Within PBEsol, In2CuAg2 in C2/m, No. 12 is found to have an average distance from the In site to its 12 nearest neighbors of 3.028 Å.